DFT results

r²SCAN run on GaIn6P4As3 (R3m) finished: computed band gap = 0.44 eV
HSE06 run on Pt4GeS5 (R-3m) finished: computed band gap = 0.00 eV